First-principles data

Formula  Symmetry  Theory  Remark  K/μ  v_l [km s⁻¹]  Speed of sound (transverse waves) [km s⁻¹]  v_m [km s⁻¹]  Debye temp. [K]  Minimum lattice contribution to the thermal conductivity [W/m·K]
H6 Ir1 K1 Rb2  Fm-3m  r²SCAN  -  1.60  3.40  1.99  2.20  262  0.66
La2ZrAu3Al4  P-4m2  r²SCAN  metallic, and in good metals electrons carry most of the heat  2.57  4.20  2.13  2.39  255  0.61